Calculated properties

We ran one-shot HSE06 on r2SCAN+rVV10 orbitals and geometries on a free-standing (010) slab of polar orthorhombic (Pca21) Hf0.5Zr0.5O2 with 4 cation layers (polar axis along c, alternating Hf and Zr planes, 2 H2O adsorbed per 27 Å² surface cell on each side) (remark: not checked against measurements; sensitive to the arrangement of H; the k-mesh can miss a band edge) and found that its Eea relative to the bulk conduction-band edge (mean of both sides) is 1.96 eV.

We ran one-shot HSE06 on r2SCAN+rVV10 orbitals and geometries on a free-standing (011) film of 8 cation layers cut from monoclinic (P21/c) HfO2 (at +1.5% biaxial strain, bare) (remark: not checked against measurements; the k-mesh can miss a band edge) and found that its Eea relative to the bulk conduction-band edge (mean of both sides) is 1.28 eV.

When a free-standing (101) slab of polar orthorhombic (Pca21) ZrO2 with 8 cation layers (c as the polar axis, biaxial strain of -1.5%, OH⁻/H⁺ adsorbed on the positive/negative polar surfaces, 1 each per 36 Å²) is calculated with one-shot HSE06 on r2SCAN+rVV10 orbitals and geometries (remark: not checked against measurements; sensitive to the arrangement of H; the k-mesh can miss a band edge), the electron affinity E_vac − EC (bulk EC, surface with positive bound polarization charge) is 1.41 eV and the E_vac − E_CBM(bulk) at the negative polar face is 1.44 eV.

We ran one-shot HSE06 on r2SCAN+rVV10 orbitals and geometries on a free-standing rutile (P42/mnm) TiO2(110) slab with 8 cation layers (zero adsorbate coverage) (remark: not checked against measurements; one-shot gaps come out too wide in this compound; the k-mesh can miss a band edge) and found that its Eea relative to the bulk conduction-band edge (mean of both sides) is 4.35 eV.

We ran one-shot HSE06 on r2SCAN+rVV10 orbitals and geometries on a free-standing (11-20) film of 14 cation layers cut from wurtzite (P63mc) ZnO (bare) (remark: not checked against measurements; the k-mesh can miss a band edge) and found that its Eea relative to the bulk conduction-band edge (mean of both sides) is 4.74 eV.

We ran r2SCAN+rVV10 on an isolated MgO(110) slab of 10 cation planes built from the B1 (Fm-3m) phase (ε∥ = -2% (biaxial), no surface passivation) (remark: not checked against measurements; the k-mesh can miss a band edge) and found that its Eea relative to the bulk conduction-band edge (mean of both sides) is -0.29 eV.